Calculated properties

1. L12 Fe3Ge, +1% strain applied along the [001] axis: DFT-PBEsol net magnetization 1.56 μ_B/atom [expt.: unstrained Fe3Ge (cubic, Pm-3m): saturation moment per atom = 1.65 μB]
2. AlGa2In5N8 in P3m1: AK13 calculated direct gap Eg,dir 0.902 eV
3. lithium thioantimonite in R-3, +2% (0001) biaxial strain: DFT-r2SCAN (remark: doubtful) cell length c 19.67 Å, average nearest-neighbor distance 2.489 Å, smallest first-neighbour distance of sulfur 2.486 Å, first-shell S bond distance (max.) 2.529 Å, strain along the (0001) plane normal -2.000 %
4. SrPb2Se3 in Immm: DFT-HSE06 average volume per atom 29.9 Å3/atom
5. Li3Ge in Fm-3m: DFT-PBEsol (remark: doubtful) average volume per atom 14.6 Å3/atom
6. AgDySe2 in R-3m: MACE-MPA-0 (machine-learned potential) bulk modulus B0 50 GPa
7. NiFe2W in P4/mmm: DFT (LDA) (remark: doubtful) bulk modulus B0 325 GPa
8. CaBi2S4 in R-3m: DFT (LDA) hole effective mass (harmonic mean over directions) 0.233 mₑ, Voigt–Reuss–Hill shear modulus 32.67 GPa, Hill Young's modulus EH 82.06 GPa, C11 111.0 GPa, C12 34.06 GPa
9. Al5GaIr6 in Cmmm, at the lattice parameters of Co6GaAl5: AM05 calculated bandgap 0.00 eV
10. Pd5MnP in P4/mmm: TASK N(E) within ~0.2 eV of EF 0.236 states/eV per atom, spin polarization near the Fermi level 36.28 %, maximum spin magnetic moment on a single atom 4.341 μ_B
11. RhCo3Ag3Au in P-4m2: WC net magnetization 0.77 μ_B/atom
12. Sn2Fe5Si in Cmmm, -1.5% strain applied along the [010] axis: DFT-PBEsol (remark: not the ground state) average volume per atom 12.5 Å3/atom
13. Ir2Pd3PtFe2 in Pmmm: DFT-PBEsol net magnetization 1.00 μ_B/atom
14. Ruddlesden-Popper barium orthostannate in I4/mmm, +2% strain applied along the [110] axis: SCAN median photon energy hν for optical transitions 8.889 eV, elastic strain energy 3.183 meV per atom, uniaxial stress (tension positive) 3.211 GPa
15. Cu5MnAs in P4/mmm: DFT-PBEsol net magnetization 0.57 μ_B/atom
16. Fe2ZrGe2 in I4/mmm: DFT-PBEsol (remark: doubtful) N(E) within ~0.2 eV of EF 1.023 states/eV per atom, maximum spin magnetic moment on a single atom 1.002 μ_B
17. Al2Rh4FeCd in P4/mmm: MACE-MPA-0 (machine-learned potential) E_form -0.56 eV per atom
18. NbAlF8 in Amm2: DFT-PBEsol lowest ω_opt(Γ) (< 0 if imaginary) 21.25 1/cm, mean high-frequency relative permittivity 2.151, direction-averaged n(0) 1.466
19. W2Zr3 in I4/mmm: PET-MAD-S 1.6 (machine-learned potential) lowest ω_opt(Γ) (< 0 if imaginary) 58.50 1/cm
20. AlCu2Zr5 in I4/mmm: DFT-PBEsol average volume per atom 18.4 Å3/atom
21. Hf5ZrZn2O2 in Amm2, at 4 GPa: DFT-r2SCAN first-shell Zr bond distance (max.) 2.270 Å, ΔV/V -2.403 %
22. In2Mg3Ge3 in Immm: rSCAN (remark: doubtful: it includes the strain energy of another functional's geometry) E_form 0.00 eV per atom
23. ZnCoRhTa in F-43m, +3.6% (110) biaxial strain: TM N(E) within ~0.2 eV of EF 0.413 states/eV per atom, mean carrier speed at the Fermi energy 2.826 10⁵ m/s, spin polarization near the Fermi level 80.82 %, maximum spin magnetic moment on a single atom 0.976 μ_B
24. Sc2YAs3 in I4/mmm: DFT-HSE06 (remark: doubtful: it includes the strain energy of another functional's geometry) E_form -1.65 eV per atom
25. CdMgSSe in R3m, +1.5% strain along the [0001] axis, no transverse cell relaxation: DFT-r2SCAN calculated bandgap 1.69 eV
26. Ru3Ge4 in C2/m: DFT-r2SCAN average volume per atom 16.3 Å3/atom
27. Ga2Au3Ni3 in Pmmm: SOGGA11 N(E) within ~0.2 eV of EF 0.503 states/eV per atom
28. InGaO3 in P2/m: DFT-HSE06 calculated bandgap 2.31 eV [expt.: InGaO3 (β-Ga2O3 type, C2/m): band gap = 3.3 eV (approximate)]
29. CuGaTi2Se6 in R3: vdW-DF-cx calculated bandgap 0.00 eV
30. BaTi2O5 in Pnma, +0.8% uniaxial strain along [010]: DFT-r2SCAN first-shell Ba bond distance (max.) 3.087 Å, average lateral strain -0.330 %
31. P2Ir2O7 in Fd-3m: MACE-MPA-0 (machine-learned potential) (remark: without LO-TO splitting) highest-frequency Γ mode without LO–TO splitting 744 1/cm
32. NbBiCa2O6 in C2/m: SevenNet-0 (machine-learned potential) E_form -2.46 eV per atom